aqueous [Sn(HO2)(OH)3(H2O)2], octahedral, singlet, ligand bound by 1 O, protonated at O; ligand, in any protonation state: peroxide | ωB97M-V/SMD//B3LYP-D4 with no outer waters | Sn–O(ligand) Wiberg bond index: 0.51 | lowest Sn–OH Wiberg bond index: 0.61 | largest Sn–O(hydroxo) Wiberg bond index: 0.62 | smallest Sn–O(water) Wiberg bond index (WBI): 0.26 | highest WBI among the Sn–H2O bonds: 0.28
[Sn(HO2)(OH)5]2- (solvent: water), octahedral, singlet, ligand bound by 1 O, protonated at O; ligand, in any protonation state: peroxide | ωB97M-V/SMD//B3LYP-D4 with no outer waters | Sn–O(ligand) Wiberg bond index: 0.43 | lowest Sn–OH Wiberg bond index: 0.46 | largest Sn–O(hydroxo) Wiberg bond index: 0.53